Simulation summary

Crystal; Symmetry; Functional; Remark; Bulk modulus [GPa]
tetragonal SrTaIr2Al; I-4m2; DFT (PBEsol); -; 138
tetragonal Ti2Pt; I4/mmm; PET-OMat-S (machine-learned potential); -; 152
Y3Fe2Cd; P4/mmm; PET-OMat-S (machine-learned potential); -; 47
rhombohedral Ca2ScBiO6; R-3; hybrid DFT (HSE06); -; 134
trigonal WAlC2; P3m1; PET-OMat-S (machine-learned potential); -; 178
tetragonal Ta2SiP; P4mm; PET-OMat-S (machine-learned potential); -; 164
TiCuAl; Imma; MACE-MPA-0 (machine-learned potential); -; 121
rhombohedral Ti4ZrMo3C4; R3m; PET-MAD-S 1.6 (machine-learned potential); doubtful: the cell is unstable against strain in DFT; 177
ZnGeN2; I-42d; hybrid DFT (HSE06); -; 188
tetragonal Li2InGaTe4; I-4; DFT (PBEsol); -; 28
trigonal CaAg2Se2; P-3m1; PET-OMAD-S+D3(BJ) (machine-learned potential); -; 66
Ca6ZrS8; Fm-3m; DFT (PBEsol); -; 55
tetragonal Y2RuMg; P4/mmm; hybrid DFT (HSE06); -; 57
cubic Nb3CrC4; Pm-3m; HISS; -; 322
La2W4PbSiGe2C2; I4mm; MACE-MPA-0 (machine-learned potential); -; 134
tetragonal Zn2SiO4; I-42m; PET-OMat-S (machine-learned potential); -; 100